DFT results

Formula & Symmetry & Theory & Coefficient of linear thermal expansion parallel to c at 300 K (machine learning force field) [ppm/K] \\
\hline
NiCo$_2$TeO$_6$ & R-3, No. 148 & PET-OMat, quasi-harmonic to first order, on a structure that the potential relaxed and DFT didn't & 7.0 \\
SrOs4As12 & Im-3 & a learned potential, quasi-harmonic to first order, on a structure that the potential relaxed and DFT didn't & 7.4 \\
K$_3$YB$_2$O$_6$ & Pbcn, No. 60 & a learned potential, quasi-harmonic to first order, on a structure that the potential relaxed and DFT didn't & -2.1 \\
Mg$_2$Ir$_4$CuSiB$_2$ & P4/mbm, No. 127 & a learned potential, quasi-harmonic to first order, on a structure that the potential relaxed and DFT didn't & 8.7 \\
MgIrZn$_2$ & I4/mmm, No. 139 & a learned potential, quasi-harmonic to first order, on a structure that the potential relaxed and DFT didn't & 12.6 \\
TiP$_2$S$_6$ & Fdd2, No. 43 & a learned potential, quasi-harmonic to first order, on a structure that the potential relaxed and DFT didn't & 4.9 \\
filled skutterudite BaOs$_4$As$_{12}$ & - & a learned potential, quasi-harmonic to first order, on a structure that the potential relaxed and DFT didn't & 7.4 \\
SrRu$_4$Sb$_{12}$ & Im-3, No. 204 & a learned potential, quasi-harmonic to first order, on a structure that the potential relaxed and DFT didn't & 8.7 \\
ZrCoC$_2$ & Amm2, No. 38 & a learned potential, quasi-harmonic to first order, on a structure that the potential relaxed and DFT didn't & 7.1 \\
Lu$_2$YPd$_3$As$_3$ & Amm2, No. 38 & a learned potential, quasi-harmonic to first order, on a structure that the potential relaxed and DFT didn't & 14.7 \\
TiTa$_4$C$_5$ & I4/m, No. 87 & PET-OMAD, quasi-harmonic to first order, on a structure that the potential relaxed and DFT didn't & 7.0 \\
VPdAu & Pnma, No. 62 & a learned potential, quasi-harmonic to first order, on a structure that the potential relaxed and DFT didn't & 11.7 \\